Calculated properties

Within HSE06+D3(BJ), triclinic C$_{26}$H$_{17}$F$_{2}$NO$_{4}$ (P$\bar{1}$) (at p = 4 GPa) (remark: doubtful: the cell isn't fully relaxed) is found to have a theoretical band gap of 3.63 eV.

Ag2FeCuP2O8 (P-4) was studied in PBEsol+U, where its net moment equals 0.36 μB per atom.

Y4V3GaO12 (P-1) (on the lattice of Y4Al3GaO12) was studied in DFT-r2SCAN, where its largest spin moment on one atom equals 1.805 μB.

C8H14O4 (P1) (+1% biaxial strain in the (010) plane) was studied in HSE06+D3(BJ) (remark: doubtful), where its mean electron mass equals 5.58 electron masses.

orthorhombic Al$_{4}$B$_{3}$As$_{7}$ (Imm2) was studied in PET-OMat-S (machine-learned potential), where its lowest optical phonon at the zone centre (negative if imaginary) equals 63.67 cm⁻¹.

CdAlF5 (Immm) was studied in TM, where its theoretical band gap equals 4.80 eV.

Within DFT-r2SCAN, La3Mg4Lu (P4/mmm) (+1.5% biaxial strain in the (001) plane) is found to have a volume of 30.2 Å³ per atom.

Within DFT-r2SCAN, orthorhombic Mn$_{2}$Pd$_{4}$SiGe (Amm2) (ferromagnetic (110) sheets with alternating magnetization) is found to have a density of states within about 0.4 eV of the Fermi level of 0.364 states/eV per atom and a largest spin moment on one atom of 4.082 μB.